Q: What does r²SCAN give for AgGaSn₃ (space group C2/m)?
A: The bulk modulus is 49 GPa.

Q: What does r²SCAN give for V₂Co₂GaSb (space group I-42d)?
A: The bulk modulus is 172 GPa.

Q: What does r²SCAN+rVV10 give for ZrGeSeS₃ (space group Cmc2₁)?
A: The bulk modulus is 32 GPa.

Task: estimate the r²SCAN result for Ba3MoO6 (space group R-3).
Answer: bulk modulus 86 GPa

Task: estimate the r²SCAN result for LaIn3 (space group P63/mmc).
Answer: bulk modulus 56 GPa

Task: estimate the r²SCAN result for Sr2CoRu3Si4 (space group P-4m2).
Answer: bulk modulus 83 GPa

Task: estimate the r²SCAN result for CrFe2Rh9 (space group P4/mmm).
Answer: bulk modulus 241 GPa

Q: What does r²SCAN give for Zn₂Te₂O₇ (space group P1)?
A: The bulk modulus is 67 GPa.

Q: What does r²SCAN give for Sc₄Ir₅Ga (space group P4/mmm)?
A: The bulk modulus is 191 GPa.

Q: What does r²SCAN+rVV10 give for La₈SnSb₅ (space group I-4)?
A: The bulk modulus is 58 GPa.

Q: What does r²SCAN give for WNi₈ (space group I4/mmm)?
A: The bulk modulus is 241 GPa.

Q: What does r²SCAN+rVV10 give for ordered Y₃PTe₁.₅Se₀.₅ (space group C2/m)?
A: The bulk modulus is 76 GPa.

Q: What does r²SCAN give for InTaSe₂ (space group P-6m2)?
A: The bulk modulus is 49 GPa.

Task: estimate the r²SCAN+rVV10 result for Sc₂ZrTe₄ (space group C2/m).
Answer: bulk modulus 55 GPa

Task: estimate the r²SCAN result for SrCa₆Sn₃N₂ (space group Cmmm).
Answer: bulk modulus 50 GPa

Task: estimate the r²SCAN result for Y₃Cu₄Si₄ (space group Immm).
Answer: bulk modulus 114 GPa

Q: What does r²SCAN give for Ca2IrO4 (space group Pbca)?
A: The bulk modulus is 145 GPa.

Task: estimate the r²SCAN result for SrLaZn10 (space group Pmmm).
Answer: bulk modulus 72 GPa

Task: estimate the r²SCAN result for CrPS (space group P2₁3).
Answer: bulk modulus 107 GPa

Task: estimate the r²SCAN+U result for Ba₃La₇Cr₇Ti₃O₃₀ (space group P1).
Answer: bulk modulus 186 GPa

Task: estimate the r²SCAN result for KNa₂NiO₂ (space group P2₁/c).
Answer: bulk modulus 42 GPa

Q: What does r²SCAN+rVV10 give for CH4N5Cl (space group Cc)?
A: The bulk modulus is 16 GPa.

Task: estimate the r²SCAN result for La₂ScRhO₆ (space group P2₁/c).
Answer: bulk modulus 179 GPa

Task: estimate the r²SCAN result for SrGa₄ (space group I4/mmm).
Answer: bulk modulus 58 GPa